Formula  Case  Method  Remark  E_elec(PC) rel. to isolated reactants [kJ mol⁻¹]
Si-Ge bond breaking by H2O in the water-solvated Si(GeH₃)(OH)₂-GeH₃ cluster model of SiGe  6 further explicit waters, in pure water, associative path  ωB97M-V/SMD//B3LYP-D4  this method missed its lab check  -134.3
reaction of HCl with the zirconium silicate model compound ZrF₃-OSi(OH)₃ to break the Zr–O bond under aqueous conditions  3 further explicit waters, etchant at 1 mol/L, its parts already together, a path on which the metal first binds the new group  ωB97M-V/SMD//B3LYP-D4  this method missed its lab check; includes the metal's uptake of water; the metal may hold too few waters; forms with a further bridge, which can be much lower, were left out  -129.2
cleavage of the Ge–O bond by HCl in water for the Ge(OH)-OGeOH cluster model of GeO  3 further explicit waters, etchant at 1 mol/L, its parts already together, associative path  ωB97M-V/SMD//B3LYP-D4  this method missed its lab check  -85.0
the aqueous cleavage of the Si-H bond of Si(SiH3)F2-H (a cluster model of silicon) by NH2O⁻  3 further explicit waters, etchant at 1 mol/L, associative path  ωB97M-V/SMD//B3LYP-D4  this method missed its lab check  -188.2
H₃PO₄-mediated hydrolytic cleavage of the Si–F bond of Si(OH)₃-F in water  3 further explicit waters, etchant at 1 mol/L, associative path  ωB97M-V/SMD//B3LYP-D4  this method missed its lab check  -23.8